Hf2PtS4Se2 [P3m1]; rVV10; C13 15.37 GPa; C33 40.20 GPa; C44 11.83 GPa; VRH Poisson's ratio 0.243
L12 PtNi3 [Pm-3m], Sc substituting for Ni, 1 in 24; PET-OMat-S (machine-learned potential); substitution energy -1.8 eV
HfZr4C4N(110) [I4/mmm], 4.6 Å slab; PBEsol; specific surface energy 1.9 J m⁻²
ScRuNiZn [F-43m], Hf substituting for Sc, 1 in 8; PBEsol; electronic DOS in a window of about ±0.4 eV centered on the Fermi energy 0.657 states/eV per atom
SrNiF4, film, in (010) orientation,, ~7 Å thick, indexed on the ordered crystal's axes, outermost F replaced by H; r2SCAN; calculated band gap 1.8 eV
HfFeAl5 [P4/mmm], Mo substituting for Fe, 1 in 4; rev-vdW-DF2 (remark: doubtful: it includes the strain energy of another functional's geometry); substitution energy 1.9 eV
SrAgCuSi2 [I-4m2], Pb_Si defect, 1 out of 10; OFR2; electronic DOS in a window of about ±0.4 eV centered on the Fermi energy 0.335 states/eV per atom
hexagonal lanthanum bromide(0001), 15.6 Å slab; HSE06; average distance from each atom to its closest neighbor 3.023 angstrom; extent of the slab's atomic coordinates along the surface normal 14.00 angstrom; shortest nearest-neighbor distance 2.930 angstrom
HgCd4STe4 [I-4]; GAM; cell volume per atom 36 Å³ per atom
NbMoPt4(110) [Pmmm], 4.5 Å slab; WC (remark: doubtful: it includes the strain energy of another functional's geometry); specific surface energy 2.3 J m⁻²
Mg2TiPd9 [P4/mmm], neutral Pd_Mg defect, 48-atom supercell; HSE06; electronic DOS in a window of about ±0.4 eV centered on the Fermi energy 0.558 states/eV per atom
Ag2CdP2S6, sheet; PBEsol; EA 4.0 eV
bismuth pyrotitanate (Bi2Ti2O7) [C2/m], (110) facet, 11.2 Å slab; LDA; EA 4.2 eV
YHf5N6(010) [C2/m], 9.6 Å slab; vdW-DF-cx; work function φ 3.0 eV
Al8P7As [Pm]; HSE06; calculated widest gap in the density of states around EF 2.082 eV; calculated occupied-unoccupied gap 2.082 eV
tetraberyllium boride (Be4B) [P4/nmm], (100) facet, 6.7 Å slab; BEEF-vdW; specific surface energy 2.2 J m⁻²